Computed values

At the r²SCAN level, the Fe-Co-Ni compound FeCoNi$_{6}$ (space group Fm-3m, #225) shows a calculated electronic band gap of 0.00 eV.
According to HSE, ordered Hg$_{0.4}$Zn$_{0.6}$Se$_{0.8}$Te$_{0.2}$ (space group Cm, #8) has a calculated electronic band gap of 0.67 eV.
According to HLE17, Ti3TeSe2 (space group C2/m) has a calculated electronic band gap of 0.00 eV.
According to HISS, the (001) surface of InCdBr3 (space group Pnma) (15.1 Å film) has a calculated electronic band gap of 2.72 eV.
At the r²SCAN level, V5MnSi2 (space group P-4m2) shows a calculated electronic band gap of 0.00 eV.
According to r²SCAN+rVV10, a (1 1 0)-oriented surface of palladium nickel antimonide (PdNiSb) (space group F-43m, #216) (4.1 Å film) has a calculated electronic band gap of 0.00 eV.
At the r²SCAN+D4 level, ordered Mg$_{0.2}$Hg$_{0.8}$Te (space group R3m, #160) shows a calculated electronic band gap of 0.00 eV.
According to HSE06@PBE, ordered Cd$_{0.5}$Zn$_{0.5}$S$_{0.75}$Te$_{0.25}$ (space group P3m1, #156) has a calculated electronic band gap of 1.14 eV.
At the HSE level, the (0001) surface of Mg3Zr4 (space group P63/m) (9.9 Å film) shows a calculated electronic band gap of 0.00 eV.
According to LDA, a (11-20)-oriented surface of titanium molybdenum carbide (TiMoC) (space group R3m, #160) (9.1 Å film) has a calculated electronic band gap of 0.00 eV.
At the HISS level, a (1 0 1)-oriented surface of manganese boride (Mn$_{3}$B$_{2}$) (space group P4/mbm, #127) (3.8 Å film) shows a calculated electronic band gap of 0.00 eV.
According to HSE06+D3, a 2D slab of AlAsSiS (space group P3m1, #156) (2 layers) has a calculated electronic band gap of 1.69 eV.
According to GGA-PBEsol, a (1 1 0)-oriented surface of barium lutetium tungsten oxide (Ba$_{2}$LuWO$_{6}$) (space group Fm-3m, #225) (5.9 Å film) has a calculated electronic band gap of 0.00 eV.
At the r²SCAN level, Sr$_{2}$O$_{5}$I (space group C2, #5) shows a calculated electronic band gap of 0.00 eV.
At the r²SCAN+rVV10 level, a (10-10)-oriented surface of titanium copper germanide (Ti$_{3}$Cu$_{4}$Ge$_{2}$) (space group P-62m, #189) (21.2 Å film) shows a calculated electronic band gap of 0.00 eV.
In the lab, bulk TiGe2 (Fddd) shows a band gap of 0 eV (metallic, no gap). At the HSE12 level, a (1 1 0)-oriented surface of TiSi2-type TiGe$_{2}$ (6.5 Å film) shows a calculated electronic band gap of 0.00 eV.